Simulation summary

- VCuAl in I4mm: HSE06 theoretical band gap 0.0 eV
- cubic Al-Ga compound AlGa2 in Fd-3m: PET-OMAD-S (machine-learned potential) formation energy 0.2 eV/atom
- orthorhombic Br3ClCs2I2Pb in Fmm2: r²SCAN mean distance from I to its nearest neighbour 2.912 Å
- CuBi3O6 in P2/m: MACE-MPA-0 (machine-learned potential) bulk modulus 82 GPa
- Cu2InAlTeSe3 in P1: HSE06 theoretical band gap 1.4 eV
- orthorhombic Al3AsInP3 in Amm2: PET-OMat-S (machine-learned potential) lowest optical phonon at the zone centre (negative if imaginary) 52.55 cm⁻¹
- rhombohedral scandium tin sulfide Sc2SnS4 in R-3m: HSE06+D3(BJ) volume 23 Å³/atom
- rhombohedral Al5As2P3 in R3m: PBEsol mean electron effective mass 0.32 m_e